Simulation summary

Within r2SCAN+U, Sr2Cu2O5 (space group Pnma) is found to have a volume of 14.6 Å³ per atom.
zinc-blende MgSe (space group F-43m) was studied in r2SCAN+rVV10, where its volume equals 26.0 Å³ per atom.
Within r2SCAN+U+rVV10, copper magnesium oxide (CuMg3O4) (space group P4_122) is found to have a volume of 9.3 Å³ per atom.
Within DFT-PBEsol, Mg4Ti2O3N3 (space group P-3m1) is found to have a volume of 9.4 Å³ per atom.